Simulation summary

When a surface Ni atom (bonded to 4 Si, and to N of the adsorbate; 0.4 Å above the adsorbate-free surface's top heavy atom) beside intact adsorbed Hf(NEtMe)4 on pristine NiSi(010) in the Pnma setting with b as the smallest lattice parameter (surface concentration Γ = 0.44 nm⁻²) is calculated with RPBE ΔSCF on r2SCAN+rVV10 geometries (remark: its lab check passed, but had no case like this; the thin slab distorts; the surface is metastable, as it has a lower form; its calibration, in a metal, may not carry over), the Ni 2p3/2 binding energy (referenced to the Fermi level, calibrated to one measured line) is 853.06 eV.